DFT results

monoclinic barium bismuth chloride (BaBi₂Cl₈) (C2/m) by AM05 -> directionally averaged hole effective mass (harmonic mean) 1.228 m₀
cubic Nb-Al-Ir compound Nb₆AlIr (Pm3̄) by PBEsol -> volume 16.8 Å3/atom
Ta-W compound TaW, thin (100)-oriented layer, thickness ~8 Å, V replacing the outermost Ta atoms by PBE -> net spin moment 0.34 Bohr magnetons per atom
indium telluride (InTe), two-dimensional (2D) nanosheet by PBEsol -> theoretical E_gap 1.25 eV
Ni-Al compound NiAl, thin (112̄0)-oriented layer, ~8 Å thick ({110} of the parent cubic lattice), outermost Al replaced by In by r2SCAN -> average DOS within approximately ±0.2 eV of the Fermi level 0.682 states/eV per atom
hexagonal indium gallium nitride (In₃GaN₄) (P6₃mc), neutral In-on-Ga antisite defect (In(Ga)), periodic cell with 32 atoms by LDA -> theoretical energy separation between the highest filled and lowest empty states 0.141 eV
monoclinic Be₂Si₂As₃P (Pm) by rVV10 (remark: doubtful: it includes the strain energy of another functional's geometry) -> ΔE_mix vs. R3m BeSiP₂ and R3m BeSiAs₂ 20.05 meV per atom
orthorhombic hafnium palladium silicide (HfPdSi) (Pnma), neutral interstitial Si (Siᵢ), pure-element reservoirs, 24-atom supercell by rSCAN (remark: doubtful: it includes the strain energy of another functional's geometry) -> formation enthalpy 4.12 eV
monoclinic LiPbOI (C2/m), neutral I-site vacancy (V(I)), periodic cell with 24 atoms by PBE -> avg. 1NN radial relaxation around the defect (+ outward, − inward) 0.380 Å, max. displacement of host atoms 0.649 Å
fluorite-type CoSi₂(110), 9.4 Å slab by PBE (remark: doubtful: it includes the strain energy of another functional's geometry) -> surface energy σ 1.70 J/m^2
ferroelectric LiNbO3 (R3c) by mBJ -> theoretical maximum gap around the Fermi energy 4.232 eV, theoretical energy separation between the highest filled and lowest empty states 4.232 eV; vs lab value: optical gap = 3.8 eV (single crystal, approximate, absorption edge at 330 nm)
monoclinic W₂Se₃Te (Cm), Ta incorporated on the W sublattice (Ta(W)) (site 1 of 3), substituted fraction x = 1/8 by LDA (remark: doubtful: it includes the strain energy of another functional's geometry) -> energy of substitution -0.79 eV